## amorphous Si40O70 (SiOₓ, x = 1.75), reaction Si-Si + HCl → Si-Cl + H-Si of one molecule with one Si-Si bond, at a 2.34 Å bond chosen as representative, where the Si under attack is bound to 3 O and 1 Si and the departing Si to 3 O and 1 Si, the latter's back bonds at 102°, 115° and 120° to the bond
r²SCAN+rVV10 results
remark: the glass is a bond-switching model; other bonds change too; the highest of 2 saddles
zero-point energy (ZPE) contribution to the transition state energy, referenced to the isolated molecule and the empty glass: 0.03 eV

## a-WO3, reaction W-O + HCl → W-Cl + H-O of one molecule with one W-O bond, at one 1.7 Å bond picked for a low transition state, with the attacked W bonded to 5 O, and the leaving O to 1 W
r²SCAN+rVV10 results
remark: a learned potential made the glass; other bonds change too; its cells are open ones, with large voids; rough, as the saddle's unstable mode wasn't resolved; the attacked bond doesn't fully break
zero-point energy (ZPE) contribution to the transition state energy, referenced to the isolated molecule and the empty glass: 0.02 eV

## a-Al2SiO5, reaction Al-O + HBr → Al-Br + H-O of one molecule with one Al-O bond, attack at the Al of one AlO4 unit, 1.81 Å bond taken as typical, leaving O shared by 3 Al at 110° and 115° to this bond
r²SCAN+rVV10 results
remark: a learned potential made the glass; other bonds change too; the attacked bond doesn't fully break
zero-point energy (ZPE) contribution to the transition state energy, referenced to the isolated molecule and the empty glass: 0.01 eV

## hydroxylated β-Ga2O3(010) facet with 5.8 terminal OH and 5.8 bridging OH per square nanometre, reaction O-H* + SiCl4 → O-SiCl3* + HCl (first ligand exchange), slab area 1.37 nm² per cell
r²SCAN+rVV10 results
ZPE(TS) − ZPE(separated reactants): 0.03 eV
ZPE(separated products) − ZPE(separated reactants): -0.11 eV

## clean GaN(10-10), with one Mg atom in the nearest like top site that isn't bonded to the site, reaction NH3(g) → NH2* + H* (dissociative adsorption; NH2 goes to the Ga atom and H to the N atom) at two bonded surface atoms (bare Ga and bare N), 1.32 nm² cell
r²SCAN+rVV10 results
ZPE correction to the apparent activation barrier, measured from the separated reactants: -0.03 eV
zero-point vibrational contribution to the energy of reaction, with the separated reactants as the zero of energy and the product as the final state: 0.10 eV

## F-terminated bixbyite In2O3(111) (3.4 F nm⁻²), ligand transfer F* + Al(CH3)3 → CH3* + AlF(CH3)2, which hands CH3 to a top In atom (originally bonded to 3 O and 3 F; already with 1 CH3 in place of as many F), 1.78 nm^2 surface supercell
r²SCAN+rVV10 results
remark: other bonds change too
zero-point vibrational energy correction to the TS energy, with separated reactants as the zero of energy: 0.03 eV
ΔE_ZPE for the reaction, from isolated reactants to isolated products: 0.02 eV

## amorphous Si2N2O surface bearing 1.7 NH2 groups, 3.4 OH groups and 3.4 NH groups per square nanometer, etch step (*N)(*O)2Si(NH2) + HF(g) + NH3(g) → (*O)2SiF(NH2) + *NH + NH3(g) (HF breaking the Si-N back bond, with NH3 as the proton's relay), central Si with r(Si–O) = 1.63, 1.64 Å and r(Si–N) = 1.71, 1.72 Å before reaction, scissile bond 1.72 Å, A_cell = 1.18 nm²
r²SCAN+rVV10 results
remark: one patch of a glass that a learned potential made; one site of one small amorphous model; the surface is metastable, as it has a lower form
change in zero-point energy from the separated reactants to the transition state: 0.13 eV

## otherwise pristine GaP(110) surface, reaction H2(g) + CH3* → H* + CH4(g) (exchange with a surface group; the molecule's H atom bonds to the surface group's C atom, and the rest of the molecule stays on the surface) at a surface Ga atom, hydrogen attached to an adjacent phosphorus atom, in-plane cell area 1.25 nm²
r²SCAN+rVV10 results
ZPE(TS) − ZPE(separated reactants): 0.07 eV
ZPE(separated products) − ZPE(separated reactants): 0.16 eV